DFT results

| Formula | Case | Functional | Remark | ¹¹⁵In quadrupolar coupling constant C_Q [MHz] | Electric field gradient asymmetry parameter |
|---|---|---|---|---|---|
| a-InGaZnO₄ (cooling rate 270 K/ps) | In atom (with a share of the trapped electrons; neighbours O at 2.11, 2.15, 2.17 and 2.18 Å; nearest metal Ga at 3.03 Å; 1.98 Å from the defect) at an O vacancy (charge 0; the missing O was bonded to 2 In and 1 Ga; nearest metals Ga at 1.7 Å, In at 2.0 Å, In at 2.5 Å, Zn at 2.9 Å and In at 3.0 Å) | DFT-r2SCAN | such values missed their lab check, which had only other elements; a learned potential made the glass | -122 | 0.37 |